DFT results

- Nb2CN in P4/mmm: PBE (remark: doubtful: the cell and its end members may not have kept one structure) energy relative to the composition-weighted average of NbC and NbN in their Fm-3m forms -7.923 meV/atom